PET-OMat-S (machine-learned potential) run on NiFe (R-3m), (11-20) surface, 4.9 Å film finished: surface energy per unit area = 2.33 J m⁻²
PBEsol run on orthorhombic magnesium metavanadate (Amm2) finished: one-third of the trace of the high-frequency dielectric tensor = 3.622, directionally averaged long-wavelength refractive index = 1.903
HSEsol run on trigonal LuYO3 (P3m1), ε_biaxial = +1%, strain plane (0001) finished: calculated largest gap near EF = 5.822 eV, calculated highest occupied to lowest unoccupied eigenvalue gap = 5.822 eV
r2SCAN+D3(BJ) run on alpha-alane (aluminum trihydride), (11-20) surface plane, slab thickness = 6.7 Å finished: ionisation energy = 6.83 eV